DFT results

PBEsol on HSE06 geometries gives the complex formed by an O atom occupying a P lattice site and a missing Ga atom (O<sub>P</sub>–v<sub>Ga</sub>) in zinc blende GaP (charge -1, spin 1/2, about C1 symmetry, nucleus: Ga with 4 P at 2.36 to 2.41 Å, 5.58 Å from the atom with the most spin) (remark: the isotropic part lacks core polarization) a ⁶⁹Ga isotropic hyperfine coupling of 44.0 MHz and a ⁶⁹Ga anisotropic hyperfine parameter b (A∥ = a + 2b) of 7.97 MHz. r²SCAN on HSE06 geometries gives a Mo atom occupying a Ga lattice site (Mo<sub>Ga</sub>) in beta-Ga<sub>2</sub>O<sub>3</sub> (charge 0, spin 3/2, on the Ga site with 6 O at a mean 2.00 Å, about Cs symmetry, nucleus: Ga with 4 O at 1.83 to 1.86 Å, 3.33 Å from the atom with the most spin) (remark: the isotropic part lacks core polarization; in a test radical the isotropic part was over 25% off the all-electron value) a ⁶⁹Ga isotropic hyperfine coupling of 18.6 MHz and a ⁶⁹Ga anisotropic hyperfine parameter b (A∥ = a + 2b) of 0.76 MHz. r²SCAN on HSE06 geometries predicts that the complex formed by a Sc atom occupying a Ga lattice site and a missing N atom (Sc<sub>Ga</sub>–v<sub>N</sub>) in wurtzite GaN (space group P6<sub>3</sub>mc) (charge +2, spin 1/2, about Cs symmetry, nucleus: Ga with 4 N at 1.92 to 1.98 Å, 6.35 Å from the atom with the most spin, mean of 2 alike) (remark: rough, as it's sensitive to the k-mesh; the isotropic part lacks core polarization; in a test radical the isotropic part was over 25% off the all-electron value) has a ⁶⁹Ga isotropic hyperfine coupling of 21.5 MHz and a ⁶⁹Ga anisotropic hyperfine parameter b (A∥ = a + 2b) of 1.55 MHz. DD-PBE0 on HSE06 geometries predicts that interstitial Ir in zinc-blende GaAs (space group F-43m) (charge +2, spin 1/2, about Cs symmetry, nucleus: Ga with 4 As at 2.46 to 2.47 Å, 4.14 Å from the atom with the most spin) (remark: rough, as it's sensitive to the k-mesh; the isotropic part lacks core polarization) has a ⁶⁹Ga isotropic hyperfine coupling of 94.4 MHz and a ⁶⁹Ga anisotropic hyperfine parameter b (A∥ = a + 2b) of 5.91 MHz. DD-PBE0 on HSE06 geometries gives the complex formed by a Ga atom occupying an Al lattice site and a Ga atom occupying an Al lattice site (Ga<sub>Al</sub>–Ga<sub>Al</sub>) in alpha-Al<sub>2</sub>O<sub>3</sub> (charge -1, spin 1/2, about C1 symmetry, nucleus: Ga with 6 O at 1.86 to 2.12 Å, part of the defect, 2.85 Å from the atom with the most spin) (remark: this charge is never the stable one; the isotropic part lacks core polarization) a ⁶⁹Ga isotropic hyperfine coupling of 17.6 MHz and a ⁶⁹Ga anisotropic hyperfine parameter b (A∥ = a + 2b) of -0.25 MHz. PBEsol on HSE06 geometries gives N in an interstitial position (N<sub>i</sub>) in monoclinic GaInO<sub>4</sub>Zn (space group P2/m) (Ga and Zn ordered in rows, charge 0, spin 1/2, about Cs symmetry, nucleus: Ga with 1 N at 1.91 Å and 4 O at 1.93 to 1.94 Å, 1.91 Å from the atom with the most spin) (remark: the isotropic part lacks core polarization) a ⁶⁹Ga isotropic hyperfine coupling of -111 MHz and a ⁶⁹Ga anisotropic hyperfine parameter b (A∥ = a + 2b) of 2.39 MHz.